RPBE on rescaled r²SCAN geometries run on MoSi2 (space group I4/mmm, tetragonal), chlorine interstitial, lowest-energy site, Cl referenced to HCl with H2 as by-product (remark: not checked against measurements) finished: solution energy (without zero-point energy) = 8.91 eV, solution energy (with zero-point energy from r2SCAN) = 8.93 eV
GGA-PBEsol run on clean (0001) surface of ruthenium, band of the W-F stretch of F bonded to Ru and W (mixed with the skeletal bend at W bonded to five F and three Ru; the lower in wavenumber of 2 such; one mode per cell) at the reacting site before the step WF5* → WF4* + F* (earlier: WF6 dissociates at its bond to F), in-plane cell area of 1.0 nm² finished: mean length of the stretching bonds = 2.026 Å